## amorphous In-Zn oxide (In:Zn = 1:3), Zn atom (bonded to 4 O; 3.51 Å from the defect) at an O vacancy (charge +2; the missing O was bonded to 4 Zn; nearest metals Zn at 2.2 Å, Zn at 2.4 Å, Zn at 2.5 Å, Zn at 2.8 Å and Zn at 3.5 Å)
DFT-r2SCAN results
remark: such values missed their lab check; a learned potential made the glass
quadrupole coupling C_Q of ⁶⁷Zn: -15.2 MHz
field-gradient asymmetry η: 0.23

## InGaZnO4 (amorphous, low density, 4.75 g/cm³), Zn atom (bonded to 4 O; 2.04 Å from the defect) at an O vacancy with one H 4.1 Å away (charge +1; as H on metal; the missing O was bonded to 2 Ga and 1 Zn; the metals nearest to the vacant site are Zn at 2.0 Å, Ga at 2.5 Å, Ga at 3.3 Å, In at 3.6 Å and In at 3.7 Å)
HSE06 on r²SCAN geometries results
remark: such values missed their lab check; a learned potential made the glass; includes a lasting rearrangement of the glass
quadrupole coupling C_Q of ⁶⁷Zn: -33.4 MHz

## amorphous In-Zn oxide (In:Zn = 1:5), Zn atom (bonded to 4 O; 3.96 Å from the defect) at an O vacancy (charge +2; the missing O was bonded to 1 In and 3 Zn; nearest metals Zn at 2.0 Å, Zn at 2.2 Å, Zn at 2.5 Å, In at 2.6 Å and In at 3.3 Å)
HSE06 on r²SCAN geometries results
remark: such values missed their lab check; a learned potential made the glass
quadrupole coupling C_Q of ⁶⁷Zn: -24.1 MHz

## amorphous In-Ga-Zn oxide (In:Ga:Zn = 1:1:2), Zn atom (neighbours O at 1.94, 1.99 and 2.04 Å; H at 1.64 Å; nearest metal Zn at 2.70 Å; 1.64 Å from the defect) at an O vacancy with one H 2.1 Å away (charge -1; as H on metal; the missing O was bonded to 2 Ga and 1 Zn; the metals nearest to the vacant site are Ga at 1.4 Å, Ga at 1.4 Å, Zn at 2.1 Å, In at 3.1 Å and Zn at 3.1 Å)
DFT-r2SCAN results
remark: such values missed their lab check; a learned potential made the glass; metals trap two of the electrons, and in HSE06 such forms are almost never as stable as charge +1
quadrupole coupling C_Q of ⁶⁷Zn: -21.8 MHz
field-gradient asymmetry η: 0.48